DFT results

ωB97M-V//ωB97X-D3(BJ) run on gas-phase reaction WCl6 + HI → WCl5I + HCl finished: Eckart tunneling factor at the highest transition state (100 °C) = 1.4, Eckart tunneling factor at the highest transition state (200 °C) = 1.2, Eckart tunneling factor at the highest transition state (300 °C) = 1.2, Eckart tunneling factor at the highest transition state (400 °C) = 1.1
DD-PBE0 on r²SCAN+rVV10 geometries run on Zr-substituted Ruddlesden-Popper Sr4Ti3O10 (1 Zr on Ti sites per 2 f.u.), C2/m phase, no external stress (remark: not checked against measurements) finished: theoretical band gap = 3.59 eV